Q: What does B2GP-PLYP-D3(BJ)//ωB97X-D3(BJ) give for the formation of the RuH(PF₃)⁺/PF₃⁻ ion pair in electron collisions with free RuH(PF₃)₂ molecules (remark: not checked against measurements)?
A: The E_th (thermochemical, 0 K) is 10.07 eV.

Task: estimate the transition-state theory on ωB97M-V//r2SCAN+rVV10 result for the reaction O-SnMe3* + H2O → O-SnMe2(OH)* + CH4 (co-reactant's ligand exchange; following O-H* + SnMe4 → O-SnMe3* + CH4; the grafted Sn is bonded to one O of the surface) on OH-terminated amorphous InGaZnO₄ (6.9 OH/nm²) (1.16 nm² cell) (remark: r2SCAN+rVV10 missed its lab check on barriers; a lower path may exist; one patch of a glass that a learned potential made).
Answer: log10 of the rate in s⁻¹ per unoccupied site for gas-phase reactant at 1 Torr crossing the barrier at 100 °C -11.6, log10 of the rate in s⁻¹ per unoccupied site for gas-phase reactant at 1 Torr crossing the barrier at 200 °C -8.8, log10 of the rate in s⁻¹ per unoccupied site for gas-phase reactant at 1 Torr crossing the barrier at 300 °C -7.0, log10 of the rate in s⁻¹ per unoccupied site for gas-phase reactant at 1 Torr crossing the barrier at 400 °C -5.6, log10 k_ads→TS (k in s⁻¹) at 100 °C -10.7 and log10 k_ads→TS (k in s⁻¹) at 200 °C -5.8

Q: What does r2SCAN+rVV10 on rescaled PBEsol geometries give for the step running along the [010] direction on the (100) facet of Cu in Fm-3m, no. 225 (unreconstructed, one layer high, from the vicinal (701) surface with terraces 12.5 Å wide) (remark: such dipoles came out smaller than the few measured ones)?
A: The step dipole moment per repeat unit (positive when it reduces the work function) is 0.106 D.

Q: What does r2SCAN ΔSCF give for an O atom (bonded to 2 Ti at 1.87 to 1.98 Å and 1 Hf at 2.03 Å; 1.6 Å into the monoclinic HfO2(010) from the electrode's outer plane) in a stack of monoclinic HfO2(010) between TiN(001) electrodes with 7.5 more O per nm² (remark: atoms' shifts narrowly missed their lab check; one small model of the interface; the oxide's binding energies are probably too high)?
A: The BE(O 1s) from the Fermi level after calibration against a single measured line is 529.82 eV.

Task: estimate the rev-vdW-DF2 result for TiCl4 adsorbed on bare NiAl(110) (coverage 1.08 per nm², intact).
Answer: d_min(Ti_ads-Ni_surf) 2.26 Å

Q: What does DD-RSH-CAM give for Cl_S in 2H-S₂W (remark: this method missed its lab check on levels)?
A: The zero-phonon line (ZPL) for hole capture at q = 0 is 1.08 eV, the reorganization energy for hole capture by the q = 0 defect is 0.41 eV, the average phonon energy ⟨ħω⟩ for hole trapping at a defect of charge 0 is 23 meV, the Huang–Rhys factor (lower bound) for hole capture in the 0 charge state is 17.6, the crossing-point barrier for nonradiative multiphonon hole capture by the center in charge state 0 is 0.27 eV and the peak photon energy emitted if hole capture by the 0 charge state is radiative is 0.67 eV.

Q: What does r2SCAN + Boltzmann transport with a constant mean free path give for intermetallic CaPt₂ in P6₃/mmc, no. 194 (r2SCAN structure) (remark: not checked against measurements)?
A: The orbital magnetoresistance with the field perpendicular to the current (three-axis average, field × mean free path = 100 T nm) is 2.5 %, the orbital magnetoresistance with the field perpendicular to the current (three-axis average, field × mean free path = 1000 T nm) is 75 %, the orbital Δρ/ρ (B ∥ I, three-axis average, Bℓ = 100 T nm) is 1.2 % and the orbital Δρ/ρ (B ∥ I, three-axis average, Bℓ = 1000 T nm) is 17 %.

Task: estimate the r²SCAN result for an O atom (of a hydroxyl; neighbours Ga at 1.93 Å (which has 5 O), In at 2.33 Å (4 O); H at 0.975 Å; 0.98 Å from the defect) at interstitial H (charge -1; as a hydroxyl; nearest metals Ga at 2.5 Å, Ga at 2.6 Å, Zn at 2.6 Å, In at 2.8 Å and Ga at 2.8 Å) in In-Ga-Zn oxide (amorphous, 1:2:1 metal atomic ratio) (remark: not checked against measurements; a learned potential made the glass; it may ionize in a larger cell; metals trap two of the electrons, and in HSE06 such forms are almost never as stable as charge +1; without the cell's charged background, about 0.2 eV higher per unit of positive charge; with the core hole its sign may differ).
Answer: O 1s BE shift (initial state only) vs. mean O BE of the defect-free film -0.35 eV and initial-state O 1s core-level binding energy shift relative to the same atom in the defect-free structure -0.05 eV